KLiSO4 [No. 173] by r²SCAN → phonon frequency ω of the mode with the highest Raman intensity 1008 cm^-1, strongest Raman peak area as % of total spectral area 55, absolute Raman efficiency of the dominant peak 55 ×10⁻⁹ per cm per sr, sum of the scattering efficiencies of all Raman lines 99 ×10⁻⁹ per cm per sr, average high-frequency dielectric constant ε∞ 2.19
K3BaCu7S6 [No. 12], free carriers (electrons) by r2SCAN + SOC (remark: The undoped crystal's own electrons and holes change the coefficient by 10 μV/K or more up to 10¹⁹ per cm³ at 600 K and up to 10²⁰ at 900 K, and the second set's often at heavier doping and lower temperature too. Those values hang on the gap, and on giving electrons and holes the same relaxation time. r2SCAN usually makes a gap too narrow. HSE06 gives these bands a gap of 1.12 eV) → Seebeck coefficient α for a doping density of 1e+18/cm³ at 900 K -111 μV K⁻¹, Seebeck coefficient α for a doping density of 1e+19/cm³ at 900 K -145 μV K⁻¹, Seebeck coefficient α for a doping density of 1e+20/cm³ at 900 K -174 μV K⁻¹, Seebeck coefficient α for a doping density of 1e+21/cm³ at 900 K -42 μV K⁻¹
CaSiN2 [No. 122] by r²SCAN → high-frequency dielectric constant ε∞ 4.64, ε0 − ε∞ 9.74, real part of the refractive index 2.15, linear birefringence 0.032, below-bandgap Fresnel reflectance 0.134, electronic dipole polarizability 6.27 Å³ per formula unit
MnMoN2 [No. 57] by r2SCAN and PBEsol+U → highest infrared-active longitudinal optical mode frequency 667 cm^-1
Cs2Pb(NO3)2Cl2 [No. 141], free carriers (electrons) by r2SCAN + SOC → Seebeck coefficient α for a doping density of 1e+18/cm³ at 900 K -594 μV K⁻¹, Seebeck coefficient α for a doping density of 1e+19/cm³ at 900 K -395 μV K⁻¹, Seebeck coefficient α for a doping density of 1e+20/cm³ at 900 K -198 μV K⁻¹, Seebeck coefficient α for a doping density of 1e+21/cm³ at 900 K -39 μV K⁻¹
GdRu2Ge2 [No. 139] by PBEsol → minority-spin electron-phonon coupling constant λ 0.29, spin-resolved λtr for the minority channel 0.31
BaAg2SnS4 [No. 23], holes in the valence band by r2SCAN + SOC (remark: The undoped crystal's own electrons and holes change the coefficient by 10 μV/K or more up to 10¹⁸ per cm³ at 900 K, and the second set's often at heavier doping and lower temperature too. Those values hang on the gap, and on giving electrons and holes the same relaxation time. r2SCAN usually makes a gap too narrow. HSE06 gives these bands a gap of 1.38 eV) → Seebeck coefficient α for a doping density of 1e+18/cm³ at 900 K 480 μV K⁻¹, Seebeck coefficient α for a doping density of 1e+19/cm³ at 900 K 355 μV K⁻¹, Seebeck coefficient α for a doping density of 1e+20/cm³ at 900 K 172 μV K⁻¹
cubic Ag2O [No. 224], free carriers (electrons) by r2SCAN + SOC (remark: The undoped crystal's own electrons and holes change the coefficient by 10 μV/K or more up to 10¹⁹ per cm³ at 300 K, up to 10¹⁹ at 600 K and up to 10²⁰ at 900 K, and the second set's often at heavier doping and lower temperature too. Those values hang on the gap, and on giving electrons and holes the same relaxation time. r2SCAN usually makes a gap too narrow. HSE06 gives these bands a gap of 0.99 eV) → Seebeck coefficient α for a doping density of 1e+18/cm³ at 900 K -65 μV K⁻¹, Seebeck coefficient α for a doping density of 1e+19/cm³ at 900 K -84 μV K⁻¹, Seebeck coefficient α for a doping density of 1e+20/cm³ at 900 K -142 μV K⁻¹
MgSnO3 [I4/mcm], holes by r2SCAN + SOC → Seebeck coefficient α for a doping density of 1e+18/cm³ at 900 K 878 μV K⁻¹, Seebeck coefficient α for a doping density of 1e+19/cm³ at 900 K 680 μV K⁻¹, Seebeck coefficient α for a doping density of 1e+20/cm³ at 900 K 482 μV K⁻¹, Seebeck coefficient α for a doping density of 1e+21/cm³ at 900 K 282 μV K⁻¹
hexagonal BaTiS3 [No. 194], free carriers (electrons) by HSE06 + SOC → Seebeck coefficient α for a doping density of 1e+18/cm³ at 600 K -77 μV K⁻¹, Seebeck coefficient α for a doping density of 1e+19/cm³ at 600 K -164 μV K⁻¹, Seebeck coefficient α for a doping density of 1e+20/cm³ at 600 K -108 μV K⁻¹
La2Ti2O7 [No. 12], at 600 K by r²SCAN → median mean free path of heat-carrying phonons 4.5 nm, median phonon group velocity (heat-carrying modes) 2.8 km s⁻¹, thermal-conductivity-weighted median phonon lifetime 1.8 ps
In2S3 [No. 70] by r²SCAN → static dielectric constant 25; vs expt.: In2S3 (I41/amd): static permittivity 13.5
herderite (CaBe(PO4)F) by r²SCAN → rms vibrational amplitude of calcium along a single axis at T = 298 K 0.082 Å, rms vibrational amplitude of beryllium along a single axis at T = 298 K 0.078 Å, rms vibrational amplitude of phosphorus along a single axis at T = 298 K 0.064 Å, rms vibrational amplitude of oxygen along a single axis at T = 298 K 0.085 Å, rms vibrational amplitude of fluorine along a single axis at T = 298 K 0.095 Å
LaRu2Al2B [No. 123] by r²SCAN → mean αL (1000 K) 8.4 10⁻⁶/K, mean αL (1300 K) 8.5 10⁻⁶/K
Ba2SrIn2As4 [No. 12] by r2SCAN+rVV10 → rms displacement u_rms of Ba along [100] at T = 298 K 0.115 Å, b-axis RMS displacement of Ba at 298 K 0.115 Å, root mean square atomic displacement (Ba, ∥ c, 298 K) 0.114 Å, rms displacement u_rms of Sr along [100] at T = 298 K 0.106 Å, b-axis RMS displacement of Sr at 298 K 0.097 Å, root mean square atomic displacement (Sr, ∥ c, 298 K) 0.105 Å
MgHgSi2P4 [I-4], at 300 K by r²SCAN → phonon frequency below which 50% of the heat is carried for a grain size of 100 nm 117 cm^-1, phonon frequency below which 90% of the heat is carried for a grain size of 100 nm 247 cm^-1